Computed values

| Crystal | Symmetry | Case | Functional | Surface energy [J/m²] |
|---|---|---|---|---|
| GaIn5Rh3Te | No. 42 | (010) slab | r2SCAN | 0.99 |
| YLu2N3 | No. 71 | (010) slab | r2SCAN | 1.24 |
| Ni3MgB | No. 221 | (310) slab | r²SCAN+rVV10 | 2.22 |
| HgAg48S23 | No. 38 | (001) slab, a different cut | r2SCAN | 0.27 |
| FeLa2O4 | No. 139 | (103) slab | r2SCAN | 0.84 |
| CsBaAu3 | Cmcm | (010) surface | PBEsol | 0.06 |
| Al2ZrSi | No. 51 | (111) slab | r2SCAN | 1.30 |
| ZnBe3Te4 | Pmn21 | (110) surface | r²SCAN+rVV10 | 0.50 |